Within HSE06, trigonal K<sub>2</sub>Sr<sub>2</sub>Si<sub>2</sub>O<sub>7</sub> (P-31m, No. 162) is found to have a computed electronic band gap of 6.1 eV.

Within r2SCAN, the (105) surface of ErCd4 (Imma) is found to have a vacuum work function of 3.9 eV.

trigonal Sr<sub>9</sub>Sn<sub>3</sub>O<sub>2</sub> (P-3m1, No. 164) was studied in r2SCAN, where its computed electronic band gap equals 0.2 eV.

Al2GeSe (I-42d) was studied in r2SCAN, where its optical dielectric constant calculated with r2SCAN equals 9.22.

Hf6ON (R-3) was studied in r2SCAN+rVV10, where its magnetization M equals 0.0 μB per atom.

rhombohedral RbMoBr<sub>6</sub> (R-3m, No. 166) was studied in r2SCAN+U+rVV10, where its K<sub>0</sub> equals 15 GPa.

orthorhombic Ta<sub>4</sub>SiC<sub>2</sub> (Cmcm, No. 63) was studied in r2SCAN, where its K<sub>0</sub> equals 265 GPa.

Within HSE06, rhombohedral Lu<sub>6</sub>MoO<sub>12</sub> is found to have a heat of formation of -3.3 eV/atom.

Within r2SCAN with independent particles and HSE06's gap, tetragonal Tl<sub>2</sub>CdGeTe<sub>4</sub> (I-42m, No. 121) (gap: HSE06, wavelength: 589, thickness: 500) is found to have a variation of the optical absorption onset with polarisation of 0.29 eV, a linear absorption coefficient at a wavelength of 589 nm of 15.38 per μm, a theoretical maximum solar cell efficiency for a film 500 nm thick of 20.3 % and an electronic contribution to the relative permittivity at the independent-particle level of 10.75.

Within r2SCAN, orthorhombic Nd<sub>3</sub>Rh<sub>3</sub>Si (Cmcm, No. 63) is found to have a K<sub>0</sub> of 96 GPa.

cubic Ba<sub>2</sub>InSbO<sub>6</sub> (Fm-3m, No. 225) was studied in r2SCAN, where its G equals 90 GPa and its Young's modulus equals 225 GPa.

Within PET-MAD, orthorhombic Sc<sub>2</sub>HfSe<sub>4</sub> (Cmmm, No. 65) (temperature: 1200) is found to have a thermal expansion anisotropy (α<sub>max</sub> − α<sub>min</sub> along the cell axes) from 300 K to 1200 K in MD with a universal potential of 1.4 ppm/°C.

Within phonons alone in r2SCAN, at 300 K, orthorhombic NbCoSi (Pnma, No. 62) is found to have an electron MFP at 300 K (r²SCAN, incl. SOC correction if any) of 10.5 nm and a phonon-limited electrical resistivity at 300 K (r2SCAN, including any spin-orbit correction) of 47.62 μΩ-cm.

As measured, AgInSe2 (I-42d) has a band gap of 1.2 eV (chalcopyrite, 298 K). Within HSE06, chalcopyrite AgInSe2 (I-42d) is found to have a computed electronic band gap of 0.9 eV.

triclinic InTe<sub>5</sub> (P-1, No. 2) was studied in r2SCAN, where its computed E<sub>g</sub>^dir equals 0.93 eV.

Within RPBE against the same mixture relaxed again, orthorhombic Sc<sub>3</sub>SeS<sub>2</sub> (Immm, No. 71) (compare: mixture) is found to have an energy above the competing-phase mixture (RPBE) of 55 meV atom⁻¹.